| Crystal | Symmetry | System | Method | Result |
|---|---|---|---|---|
| thortveitite (scandium disilicate) | C2/m, monoclinic | (20-1) surface | r2SCAN meta-GGA | surface energy 1.12 J/m² |
| orthorhombic Na2HgGeO4 | Pmn21, orthorhombic | - | a fit to the RPA's screening (on r²SCAN's bands) | inverse range of the screening 1.26 Å⁻¹ |
| orthorhombic Ti7Pd11In2 | Imm2, orthorhombic | - | r2SCAN meta-GGA | energy of formation -0.60 eV per atom |
| triclinic KNaBiS2 | P-1, triclinic | - | HSE06 hybrid DFT | computed least direct gap 1.93 eV |